Computed values

When cleavage through a sheet of V on Cu sites in the (111) plane of Cu (Fm-3m) (4.52 V per nm² or 1 per 4 primitive cells of the plane, neutral cell, cut between atomic planes 2.06 Å apart) is calculated with r2SCAN (remark: this method missed its lab check), the E_seg per V atom (bulk → relaxed cleavage surface, negative values weaken cohesion) is 0.05 eV and the relative change in relaxed work of separation with respect to the pure crystal is 1.2 %.